Computed values

We ran r2SCAN on ZrTiTa2W2 (Pmma) (1 + 1 superlattice) and found that its heat of formation is 0.2 eV atom⁻¹.

When K2Pb2PSb (P3m1) is calculated with PBEsol (remark: doubtful: it includes the strain energy of another functional's geometry), the heat of formation is -0.2 eV atom⁻¹.

We ran LDA on antiperovskite Li3OBr (Pm-3m) (remark: doubtful: it includes the strain energy of another functional's geometry) and found that its heat of formation is -2.0 eV atom⁻¹.

When ordered Cd0.5Zn0.5S (P-4m2) is calculated with revPBE, the volume is 24 Å^3/atom.

We ran r²SCAN+D4 on an ultrathin sheet of magnesium chloride (two layers, parallel, Cl over Cl) and found that its E_vac − E_CBM is 1.8 eV.

When an ultrathin sheet of iron(II) bromide is calculated with HSE06, the total magnetic moment per atom is 1.3 μ_B/atom.

We ran PBE on Zn3SSeTe (Cm) and found that its electron band mass is 0.10 m_e.

When an ultrathin sheet of SbBiSeTe2 is calculated with PET-MAD-S 1.6+D3(BJ) (machine-learned potential), the heat of formation is -0.2 eV atom⁻¹.